DFT results

* La-Ni-Zn-Ga compound LaNiZnGa in R3m: r²SCAN volume 20 Å³/atom
* MgB2C2 in Pnnm: PBEsol volume 9 Å³/atom
* Ca2RhZn3 in R-3m: TPSS volume 19 Å³/atom
* CdZn3Te4 in Amm2: r²SCAN formation energy -0.5 eV/atom